Calculated properties

* NbTaB2O8 (I-4m2): HSE06 hybrid DFT calculated E_g^dir 4.60 eV
* LiAlTe2 (P41212): HSE06 hybrid DFT calculated E_g^dir 3.27 eV
* MnCuCs2F6 (P42/mnm): r2SCAN+U calculated E_g^dir 0.82 eV
* Co3Li6I14 (P-1): r2SCAN meta-GGA calculated E_g^dir 1.14 eV
* CuAg4TlSe3 (Aem2): HSE06 hybrid DFT calculated E_g^dir 0.79 eV
* ReAuPb2O6 (P-1): HSE06 hybrid DFT calculated E_g^dir 3.22 eV
* PdCu2I4 (P-1), no spin: HSE06+D3 calculated E_g^dir 1.25 eV, volumetric mass density 6.34 g/cm3
* BaY2O4 (Cmcm): HSE06 hybrid DFT calculated E_g^dir 4.44 eV
* ordered Rb0.5K0.5Te (P-62m): HSE06 hybrid DFT calculated E_g^dir 1.69 eV
* TiPN3 (C2/c): HSE06 hybrid DFT calculated E_g^dir 2.10 eV
* AcNiF6 (C2/m): r2SCAN+U calculated E_g^dir 1.01 eV
* VS2Br2 (P-1): r2SCAN+rVV10 calculated E_g^dir 1.51 eV